compound, system, method, remark, dissolution energy relative to bulk Al [eV]
interstitial Al in amorphous Ta50Si20N30, "largest interstitial voids as initial sites, relaxed, arithmetic mean over sites", RPBE on r²SCAN geometries, not checked against measurements; a learned potential made the glass, 0.63